First-principles data

With optB88-vdW//r2SCAN+rVV10, we obtain for the reaction F* + HfCp(NMe2)3 → NMe2* + Hf(C5H5)F(NMe2)2 (HfCp(NMe2)3 = (cyclopentadienyl)tris(dimethylamido)hafnium) on amorphous SiO2 with 4.1 F per nm² (1.45 nm² cell) (remark: r2SCAN+rVV10 missed its lab check on barriers; a higher saddle may lie on the way; a lower path may exist; one patch of a glass that a learned potential made; the slab has a lower form) an activation barrier (from the adsorbed state) of -0.04 eV, a transition-state energy (relative to the separated reactants) of -1.07 eV and a largest barrier from a minimum on the path itself of 0.08 eV. Calculations on the reaction Si-H* + SiCl4 → Si-SiCl3* + HCl (ligand exchange on a hydrogen-ended surface) on Si(111):H (one H per top-layer Si) (in-plane supercell area of 1.15 nm²) with HSE06-D3(BJ)//r2SCAN+rVV10 with a CCSD(T) cluster correction (remark: not checked against measurements) yield an activation barrier (from the adsorbed state) of 2.96 eV, a transition-state energy (relative to the separated reactants) of 2.61 eV, a reverse barrier (from the adsorbed products) of 2.41 eV and an overall barrier (largest rise from any state to a later one, desorption included) of 2.96 eV.